Computed values

hydroxylated α-Al2O3(0001), with 15.3 bridging OH per nm², reaction O-AlMe(OiPr)* + O3 → O-Al(OiPr)(OOOMe)* (oxidant's insertion; following O-H* + AlMe2(OiPr) → O-AlMe(OiPr)* + CH4; the grafted Al is bonded to one O and one OH of the surface), 1.37 nm² cell by r2SCAN+rVV10 -> ZPE correction to the reaction energy, separated reactants → product 0.18 eV